Relaxed structures from a DFT study of NiCl2 adsorbed on Ni-terminated δ-Ni2Si(100) (axes b < a < c) precovered with 3.8 N(CH3)2 per nm²

They can include metastable forms and reference structures, such as a clean host or a free molecule. Learned potentials proposed many of the starting structures, and made any amorphous part.

A slab (C8Cl2H24N4Ni49Si24), relaxed in rev-vdW-DF2 with the first 32 atoms held:
111
Lattice="10.2355 0 0 -0.551 10.2207 0 0 0 25" pbc="T T F"
Ni 0.311 1.679 6
Ni 7.85 4.234 6
Ni 5.154 6.789 6
Ni 2.457 9.344 6
Ni 4.737 0.949 6.646
Ni 2.041 3.504 6.646
Ni 9.58 6.059 6.646
Ni 6.883 8.614 6.646
Si 9.008 0.055 6.872
Si 6.311 2.61 6.872
Si 3.615 5.165 6.872
Si 0.918 7.72 6.872
Si 2.542 1.332 7.232
Si -0.155 3.887 7.232
Si 7.384 6.443 7.232
Si 4.687 8.998 7.232
Ni 8.507 2.226 7.459
Ni 5.81 4.782 7.459
Ni 3.114 7.337 7.459
Ni 0.417 9.892 7.459
Ni 6.777 0.401 8.104
Ni 4.081 2.956 8.104
Ni 1.384 5.511 8.104
Ni 8.923 8.067 8.104
Ni 0.762 2.154 8.508
Ni 8.3 4.709 8.508
Ni 5.604 7.264 8.508
Ni 2.907 9.819 8.508
Ni 9.268 0.329 9.154
Ni 6.571 2.884 9.154
Ni 3.874 5.439 9.154
Ni 1.178 7.994 9.154
Si 5.003 1.216 9.251
Si 2.286 3.781 9.348
Si 9.834 6.329 9.314
Si 7.167 8.884 9.353
Si 3.361 7.599 9.715
Si 8.768 2.458 9.755
Si 6.044 5.044 9.769
Si 0.629 10.157 9.797
Ni 2.801 1.596 9.858
Ni 7.621 6.698 9.909
Ni 4.938 9.239 9.858
Ni 0.095 4.139 9.951
Ni 7.214 0.741 10.586
Ni 4.497 3.442 10.628
Ni 1.826 6.048 10.586
Ni 9.369 8.538 10.57
Ni 2.377 9.244 11.034
Ni 0.461 1.752 11.076
Ni 7.808 4.249 11.094
Ni 5.097 6.796 11.078
Ni 4.697 0.876 11.442
Ni 9.535 5.945 11.515
Ni 2.109 3.487 11.627
Ni 6.838 8.596 11.602
Si 6.339 2.547 11.817
Si 3.526 5.227 11.973
Si 2.564 1.292 12.132
Ni 8.549 2.107 12.087
Si 0.813 7.645 12.077
Si 4.646 8.953 12.109
Si 7.279 6.363 12.193
Si -0.177 3.807 12.375
Ni 0.309 9.859 12.449
Ni 5.67 4.746 12.522
Ni 3.043 7.34 12.652
Si 8.258 10.119 12.668
Ni 8.87 7.867 12.827
Ni 1.321 5.504 12.924
Ni 6.522 0.446 13.077
Ni 4.472 2.662 13.151
Ni 2.889 9.723 13.451
N 0.254 4.332 14.133
N 5.211 4.127 14.299
N 8.133 0.013 14.384
H 1.786 2.886 14.426
H 8.789 5.586 14.373
H 7.206 3.489 14.483
N 3.147 7.957 14.477
H 5.255 8.132 14.462
Cl 1.426 0.077 14.642
H 8.633 2.045 14.604
H 7.4 8.129 14.602
H 3.296 4.966 14.653
Cl 4.849 1.004 14.754
C 1.03 3.431 15.002
C 9.521 5.045 14.985
H 1.117 7.619 14.987
C 6.382 3.832 15.117
C 8.453 1.161 15.234
C 4.137 4.52 15.203
C 4.432 7.974 15.17
C 7.616 9.024 15.215
C 2.111 7.593 15.448
H 0.369 2.704 15.495
H 9 4.328 15.643
H 6.696 4.75 15.647
H -0.186 5.77 15.628
H 4.616 7.031 15.708
H 8.617 8.914 15.672
H 9.366 0.953 15.819
H 3.776 3.64 15.77
H 1.53 4.022 15.786
H 2.297 6.579 15.847
H 7.621 1.367 15.928
H 6.159 3.06 15.877
H 4.508 5.245 15.949
H 4.452 8.793 15.914
H 6.867 9.085 16.024
H 2.119 8.299 16.301

A slab (C8Cl2H24N4Ni49Si24), relaxed in rev-vdW-DF2 with the first 32 atoms held:
111
Lattice="10.2355 0 0 -0.551 10.2207 0 0 0 25" pbc="T T F"
Ni 0.311 1.679 6
Ni 7.85 4.234 6
Ni 5.154 6.789 6
Ni 2.457 9.344 6
Ni 4.737 0.949 6.646
Ni 2.041 3.504 6.646
Ni 9.58 6.059 6.646
Ni 6.883 8.614 6.646
Si 9.008 0.055 6.872
Si 6.311 2.61 6.872
Si 3.615 5.165 6.872
Si 0.918 7.72 6.872
Si 2.542 1.332 7.232
Si -0.155 3.887 7.232
Si 7.384 6.443 7.232
Si 4.687 8.998 7.232
Ni 8.507 2.226 7.459
Ni 5.81 4.782 7.459
Ni 3.114 7.337 7.459
Ni 0.417 9.892 7.459
Ni 6.777 0.401 8.104
Ni 4.081 2.956 8.104
Ni 1.384 5.511 8.104
Ni 8.923 8.067 8.104
Ni 0.762 2.154 8.508
Ni 8.3 4.709 8.508
Ni 5.604 7.264 8.508
Ni 2.907 9.819 8.508
Ni 9.268 0.329 9.154
Ni 6.571 2.884 9.154
Ni 3.874 5.439 9.154
Ni 1.178 7.994 9.154
Si 2.289 3.768 9.19
Si 4.999 1.213 9.258
Si 9.831 6.36 9.415
Si 7.177 8.871 9.442
Ni 2.787 1.57 9.841
Si 8.747 2.452 9.763
Si 6.04 5.049 9.773
Si 3.327 7.587 9.761
Si 0.629 10.092 9.816
Ni 0.099 4.167 9.864
Ni 4.932 9.24 9.867
Ni 7.608 6.67 10.025
Ni 7.183 0.746 10.591
Ni 4.504 3.446 10.598
Ni 9.316 8.455 10.567
Ni 1.806 6.054 10.682
Ni 0.397 1.709 11.012
Ni 7.918 4.295 11.01
Ni 5.132 6.895 11.062
Ni 2.498 9.318 11.071
Ni 2.059 3.479 11.357
Ni 4.694 1.046 11.467
Ni 9.666 6.01 11.678
Ni 6.896 8.576 11.733
Si 6.326 2.632 11.829
Si 3.582 5.208 11.95
Si 2.455 1.286 12.123
Ni 8.539 2.119 12.109
Si -0.145 3.813 12.129
Si 4.728 9.056 12.122
Ni 0.344 9.799 12.212
Ni 5.751 4.754 12.278
Si 7.478 6.376 12.419
Ni 3.083 7.37 12.603
Si 0.844 7.489 12.824
Si 8.221 10.181 12.852
Ni 8.924 8.037 12.967
Ni 6.529 0.67 13.094
Ni 3.649 3.054 13.115
Ni 1.507 5.131 13.059
Ni 3.187 10.084 13.435
H 8.2 3.907 13.919
N 6.769 5.465 13.874
H 0.897 2.295 14.291
N 2.292 3.894 14.389
H 5.394 6.984 14.413
N 7.979 0.276 14.509
N 0.009 7.748 14.489
C 7.485 4.4 14.586
Cl 4.831 1.512 14.674
H 8.907 2.158 14.722
H 6.615 8.587 14.732
H 0.526 9.803 14.653
H -0.259 5.679 14.81
Cl 3.319 8.222 14.799
H 6.756 3.651 14.934
C 6.038 6.236 14.881
C 1.452 2.88 15.037
H 3.553 5.465 15.007
C 8.441 1.387 15.346
C 0.245 8.955 15.298
C 3.025 4.61 15.436
C -0.165 6.607 15.391
C 6.889 9.434 15.359
H 8.017 4.808 15.463
H 5.423 5.556 15.484
H 2.071 2.185 15.639
H 6.751 6.729 15.566
H 0.725 3.363 15.721
H 7.598 1.825 15.907
H 9.568 9.218 15.854
H 5.989 9.79 15.892
H 3.742 3.942 15.955
H 9.167 6.742 16.013
H 1.061 8.782 16.019
H 9.189 1.026 16.077
H 0.707 6.522 16.065
H 7.628 9.108 16.116
H 2.323 4.997 16.2

A slab (C8Cl2H24N4Ni49Si24), relaxed in rev-vdW-DF2 with the first 32 atoms held:
111
Lattice="10.2355 0 0 -0.551 10.2207 0 0 0 25" pbc="T T F"
Ni 0.311 1.679 6
Ni 7.85 4.234 6
Ni 5.154 6.789 6
Ni 2.457 9.344 6
Ni 4.737 0.949 6.646
Ni 2.041 3.504 6.646
Ni 9.58 6.059 6.646
Ni 6.883 8.614 6.646
Si 9.008 0.055 6.872
Si 6.311 2.61 6.872
Si 3.615 5.165 6.872
Si 0.918 7.72 6.872
Si 2.542 1.332 7.232
Si -0.155 3.887 7.232
Si 7.384 6.443 7.232
Si 4.687 8.998 7.232
Ni 8.507 2.226 7.459
Ni 5.81 4.782 7.459
Ni 3.114 7.337 7.459
Ni 0.417 9.892 7.459
Ni 6.777 0.401 8.104
Ni 4.081 2.956 8.104
Ni 1.384 5.511 8.104
Ni 8.923 8.067 8.104
Ni 0.762 2.154 8.508
Ni 8.3 4.709 8.508
Ni 5.604 7.264 8.508
Ni 2.907 9.819 8.508
Ni 9.268 0.329 9.154
Ni 6.571 2.884 9.154
Ni 3.874 5.439 9.154
Ni 1.178 7.994 9.154
Si 4.98 1.204 9.316
Si 2.286 3.78 9.319
Si 9.845 6.32 9.304
Si 7.124 8.888 9.309
Si 6.062 5.039 9.746
Si 0.675 10.158 9.725
Si 8.759 2.485 9.758
Si 3.356 7.579 9.789
Ni 2.781 1.598 9.916
Ni 7.645 6.727 9.867
Ni 0.087 4.147 9.959
Ni 4.899 9.228 9.965
Ni 7.16 0.821 10.528
Ni 4.498 3.437 10.603
Ni 1.853 5.973 10.581
Ni 9.397 8.554 10.57
Ni 7.891 4.344 11.017
Ni 5.237 6.765 11.023
Ni 0.345 1.599 11.102
Ni 2.41 9.358 11.084
Ni 1.948 3.468 11.54
Ni 4.662 0.918 11.573
Ni 9.592 6.094 11.551
Ni 6.854 8.62 11.57
Si 6.253 2.575 11.855
Si 8.967 0.034 11.969
Si 0.932 7.662 12.03
Ni 8.469 2.248 12.143
Si 3.574 5.071 12.082
Si 2.447 1.265 12.211
Si 7.421 6.482 12.16
Ni 3.147 7.259 12.323
Si 4.728 9.05 12.327
Si 9.961 3.94 12.367
Ni 5.833 4.741 12.464
Ni 0.391 9.809 12.687
Ni 6.802 0.495 12.945
Ni 3.875 2.912 12.977
Ni 1.418 5.449 12.959
Ni 8.914 8.129 12.97
N 4.171 8.206 13.847
H 5.841 6.915 14.033
Ni 5.959 2.629 14.099
N 0.229 4.301 14.119
H 1.216 2.413 14.276
H 2.497 9.431 14.284
N -0.404 9.126 14.395
H 9.182 0.65 14.556
Cl 6.779 4.653 14.587
H 9.285 6.013 14.567
C 5.203 7.539 14.654
C 3.291 8.877 14.802
N 4.11 2.974 14.869
C 0.617 3.103 14.88
H 4.195 5.085 14.902
H 0.902 7.519 14.852
C 9.784 5.183 15.08
Cl 6.614 0.763 15.151
H 3.569 0.977 15.22
H 9.939 2.594 15.228
H 5.824 8.295 15.165
C 9.138 10.138 15.19
H 4.719 6.91 15.415
H 2.843 8.109 15.447
C 0.296 8.281 15.358
H 3.891 9.548 15.434
C 3.928 4.254 15.557
H 9.037 4.615 15.656
H 0.18 0.445 15.838
C 3.661 1.911 15.767
H 1.192 3.405 15.767
H 0.3 5.576 15.785
H 8.383 9.67 15.847
H 2.873 4.374 15.86
H 9.799 7.779 16.016
H 0.946 8.895 16.009
H 2.684 2.158 16.214
H 4.553 4.302 16.469
H 4.378 1.771 16.597

A slab (C8Cl2H24N4Ni49Si24), relaxed in rev-vdW-DF2 with the first 32 atoms held:
111
Lattice="10.2355 0 0 -0.551 10.2207 0 0 0 25" pbc="T T F"
Ni 0.311 1.679 6
Ni 7.85 4.234 6
Ni 5.154 6.789 6
Ni 2.457 9.344 6
Ni 4.737 0.949 6.646
Ni 2.041 3.504 6.646
Ni 9.58 6.059 6.646
Ni 6.883 8.614 6.646
Si 9.008 0.055 6.872
Si 6.311 2.61 6.872
Si 3.615 5.165 6.872
Si 0.918 7.72 6.872
Si 2.542 1.332 7.232
Si -0.155 3.887 7.232
Si 7.384 6.443 7.232
Si 4.687 8.998 7.232
Ni 8.507 2.226 7.459
Ni 5.81 4.782 7.459
Ni 3.114 7.337 7.459
Ni 0.417 9.892 7.459
Ni 6.777 0.401 8.104
Ni 4.081 2.956 8.104
Ni 1.384 5.511 8.104
Ni 8.923 8.067 8.104
Ni 0.762 2.154 8.508
Ni 8.3 4.709 8.508
Ni 5.604 7.264 8.508
Ni 2.907 9.819 8.508
Ni 9.268 0.329 9.154
Ni 6.571 2.884 9.154
Ni 3.874 5.439 9.154
Ni 1.178 7.994 9.154
Si 4.98 1.203 9.316
Si 2.286 3.779 9.32
Si 9.845 6.32 9.304
Si 7.123 8.888 9.31
Si 6.062 5.039 9.746
Si 0.675 10.158 9.725
Si 8.759 2.485 9.758
Si 3.356 7.578 9.788
Ni 2.781 1.597 9.916
Ni 7.645 6.727 9.866
Ni 0.087 4.147 9.959
Ni 4.898 9.227 9.966
Ni 7.16 0.821 10.528
Ni 4.498 3.438 10.602
Ni 1.853 5.972 10.581
Ni 9.397 8.553 10.57
Ni 7.89 4.343 11.018
Ni 5.238 6.763 11.022
Ni 0.343 1.598 11.103
Ni 2.409 9.356 11.087
Ni 1.948 3.466 11.54
Ni 4.661 0.917 11.572
Ni 9.591 6.094 11.55
Ni 6.85 8.62 11.57
Si 6.252 2.574 11.854
Si 8.966 0.032 11.968
Si 0.932 7.661 12.032
Ni 8.467 2.247 12.145
Si 3.572 5.068 12.084
Si 2.446 1.262 12.212
Si 7.42 6.481 12.158
Ni 3.15 7.256 12.321
Si 4.723 9.05 12.331
Si 9.96 3.939 12.366
Ni 5.832 4.74 12.465
Ni 0.39 9.807 12.688
Ni 6.8 0.492 12.944
Ni 3.877 2.909 12.975
Ni 1.417 5.448 12.959
Ni 8.91 8.128 12.968
N 4.173 8.198 13.849
H 5.869 6.941 14.027
Ni 5.964 2.627 14.099
N 0.228 4.3 14.119
H 1.217 2.415 14.274
H 2.485 9.402 14.298
N -0.412 9.127 14.396
H 9.18 0.655 14.553
Cl 6.767 4.657 14.589
H 9.276 6.008 14.566
C 5.211 7.537 14.653
C 3.276 8.837 14.81
N 4.113 2.961 14.866
C 0.615 3.102 14.878
H 4.167 5.072 14.917
H 0.879 7.509 14.855
Cl 6.607 0.754 15.148
C 9.776 5.178 15.079
H 3.645 0.946 15.201
H 9.938 2.591 15.223
H 5.81 8.297 15.184
C 9.134 10.142 15.189
H 4.735 6.882 15.397
H 2.824 8.049 15.427
C 0.281 8.277 15.36
H 3.863 9.493 15.472
C 3.923 4.231 15.568
C 3.669 1.884 15.748
H 9.028 4.606 15.65
H 0.178 0.446 15.837
H 1.189 3.403 15.767
H 0.288 5.571 15.788
H 8.376 9.678 15.846
H 2.872 4.333 15.89
H 9.778 7.782 16.018
H 0.935 8.886 16.011
H 2.662 2.089 16.148
H 4.561 4.281 16.471
H 4.353 1.778 16.611

A slab (C8Cl2H24N4Ni49Si24), relaxed in rev-vdW-DF2 with the first 32 atoms held:
111
Lattice="10.2355 0 0 -0.551 10.2207 0 0 0 25" pbc="T T F"
Ni 0.311 1.679 6
Ni 7.85 4.234 6
Ni 5.154 6.789 6
Ni 2.457 9.344 6
Ni 4.737 0.949 6.646
Ni 2.041 3.504 6.646
Ni 9.58 6.059 6.646
Ni 6.883 8.614 6.646
Si 9.008 0.055 6.872
Si 6.311 2.61 6.872
Si 3.615 5.165 6.872
Si 0.918 7.72 6.872
Si 2.542 1.332 7.232
Si -0.155 3.887 7.232
Si 7.384 6.443 7.232
Si 4.687 8.998 7.232
Ni 8.507 2.226 7.459
Ni 5.81 4.782 7.459
Ni 3.114 7.337 7.459
Ni 0.417 9.892 7.459
Ni 6.777 0.401 8.104
Ni 4.081 2.956 8.104
Ni 1.384 5.511 8.104
Ni 8.923 8.067 8.104
Ni 0.762 2.154 8.508
Ni 8.3 4.709 8.508
Ni 5.604 7.264 8.508
Ni 2.907 9.819 8.508
Ni 9.268 0.329 9.154
Ni 6.571 2.884 9.154
Ni 3.874 5.439 9.154
Ni 1.178 7.994 9.154
Si 2.274 3.773 9.201
Si 4.988 1.22 9.253
Si 7.162 8.866 9.335
Si 9.845 6.34 9.431
Si 6.06 5.056 9.741
Ni 2.768 1.573 9.849
Si 8.746 2.489 9.765
Si 3.343 7.579 9.772
Ni 4.961 9.273 9.83
Si 0.649 10.102 9.788
Ni 0.077 4.153 9.909
Ni 7.635 6.685 9.982
Ni 4.455 3.407 10.525
Ni 1.771 6.041 10.646
Ni 9.358 8.432 10.609
Ni 7.243 0.871 10.655
Ni 2.576 9.365 10.969
Ni 0.282 1.665 11.093
Ni 7.931 4.25 11.096
Ni 5.22 6.971 11.065
Ni 1.991 3.446 11.364
Ni 4.692 1.058 11.471
Ni 6.967 8.709 11.616
Ni 9.608 6.032 11.715
Si 3.592 5.233 11.816
Si 6.264 2.667 11.882
Si 9.107 0.024 11.966
Ni 5.766 4.82 12.095
Si 4.782 9.111 12.077
Si 2.477 1.305 12.152
Si -0.188 3.819 12.223
Ni 0.514 9.707 12.18
Si 7.278 6.528 12.352
Ni 3.084 7.381 12.441
Ni 8.454 2.15 12.582
Si 0.854 7.489 12.797
Ni 3.756 3.12 12.957
Ni 1.58 5.153 13.039
Ni 6.471 0.749 13.216
Ni 8.897 8.058 13.203
Ni 3.1 9.919 13.367
N 7.492 6.931 14.142
N 2.577 3.968 14.331
N 7.884 1.599 14.359
H 1.035 2.51 14.433
H 8.447 5.057 14.419
H 6.245 8.643 14.368
N 0.263 7.816 14.53
Cl 3.436 7.953 14.626
H 0.578 9.921 14.602
H 8.482 10.062 14.572
H 6.709 3.314 14.702
H 4.189 5.295 14.73
Cl 4.77 1.006 14.829
H 0.187 5.741 14.99
C 7.78 5.744 14.954
C 6.629 7.799 14.954
C 1.726 3.045 15.099
C 8.683 0.694 15.172
C 7.375 2.639 15.25
H 6.826 5.234 15.159
C 3.519 4.608 15.266
C 0.518 9.056 15.281
H 5.78 7.227 15.357
C 0.398 6.704 15.479
H 9.565 1.218 15.591
H 2.339 2.305 15.648
H 8.219 3.213 15.676
H 1.126 3.607 15.844
H 4.124 3.843 15.79
H 7.214 8.195 15.803
H 1.463 8.982 15.842
H 8.223 6.022 15.92
H 1.435 6.687 15.853
H 8.085 0.305 16.02
H 2.976 5.191 16.035
H -0.301 9.222 16.002
H 6.812 2.195 16.091
H -0.274 6.842 16.342

A slab (C8H24N4Ni48Si24), relaxed in rev-vdW-DF2 with the first 32 atoms held:
108
Lattice="10.2355 0 0 -0.551 10.2207 0 0 0 25" pbc="T T F"
Ni 0.311 1.679 6
Ni 7.85 4.234 6
Ni 5.154 6.789 6
Ni 2.457 9.344 6
Ni 4.737 0.949 6.646
Ni 2.041 3.504 6.646
Ni 9.58 6.059 6.646
Ni 6.883 8.614 6.646
Si 9.008 0.055 6.872
Si 6.311 2.61 6.872
Si 3.615 5.165 6.872
Si 0.918 7.72 6.872
Si 2.542 1.332 7.232
Si -0.155 3.887 7.232
Si 7.384 6.443 7.232
Si 4.687 8.998 7.232
Ni 8.507 2.226 7.459
Ni 5.81 4.782 7.459
Ni 3.114 7.337 7.459
Ni 0.417 9.892 7.459
Ni 6.777 0.401 8.104
Ni 4.081 2.956 8.104
Ni 1.384 5.511 8.104
Ni 8.923 8.067 8.104
Ni 0.762 2.154 8.508
Ni 8.3 4.709 8.508
Ni 5.604 7.264 8.508
Ni 2.907 9.819 8.508
Ni 9.268 0.329 9.154
Ni 6.571 2.884 9.154
Ni 3.874 5.439 9.154
Ni 1.178 7.994 9.154
Si 2.287 3.761 9.155
Si 5.013 1.214 9.372
Si 9.829 6.353 9.405
Si 7.157 8.894 9.432
Si 8.718 2.462 9.779
Si 6.045 5.035 9.78
Si 3.336 7.58 9.783
Si 0.628 10.114 9.797
Ni 2.797 1.562 9.859
Ni 0.068 4.148 9.851
Ni 4.93 9.24 9.945
Ni 7.616 6.7 9.974
Ni 7.154 0.805 10.563
Ni 4.567 3.381 10.6
Ni 1.761 5.953 10.577
Ni 9.327 8.453 10.561
Ni 7.916 4.381 11.008
Ni 5.265 6.901 11.034
Ni 2.515 9.39 11.034
Ni 0.285 1.672 11.101
Ni 2.003 3.438 11.289
Ni 4.671 0.958 11.633
Ni 9.674 6.033 11.691
Ni 6.96 8.656 11.719
Si 3.628 5.173 11.807
Si 2.467 1.303 12.148
Ni 8.382 2.252 12.103
Si -0.164 3.828 12.136
Ni 3.124 7.335 12.213
Ni 0.395 9.79 12.157
Si 6.1 2.576 12.28
Ni 5.78 4.774 12.303
Si 4.709 9.032 12.282
Si 7.473 6.482 12.371
Si 8.939 0.088 12.715
Si 0.965 7.45 12.742
Ni 6.677 0.497 13.036
Ni 3.678 3.107 12.996
Ni 1.6 5.093 12.988
Ni 9.033 8.093 12.982
N 6.712 5.693 13.872
H 8.274 4.286 14.077
H 5.204 7.15 14.247
H 0.985 2.255 14.253
N 8.162 0.341 14.427
N 2.383 3.855 14.353
N 0.246 7.833 14.429
H 0.987 9.824 14.409
H 8.73 2.364 14.554
C 7.495 4.756 14.688
H 7.458 8.498 14.731
C 5.867 6.464 14.791
H -0.184 5.816 14.872
C 1.523 2.855 14.999
H 3.488 5.526 14.985
H 6.829 3.97 15.079
C 0.791 9.009 15.125
C 8.455 1.537 15.221
C 7.418 9.422 15.323
C 3.039 4.626 15.412
H 5.269 5.765 15.386
C 0.032 6.756 15.398
H 7.96 5.28 15.54
H 6.493 7.031 15.499
H 2.121 2.17 15.632
H 1.746 8.751 15.624
H 0.777 3.352 15.653
H 7.578 1.837 15.821
H 6.44 9.481 15.834
H 9.299 1.341 15.911
H 3.815 4.031 15.936
H 0.084 9.374 15.89
H 0.936 6.615 16.019
H 9.428 7.002 16.072
H 8.211 9.387 16.095
H 2.3 4.941 16.175
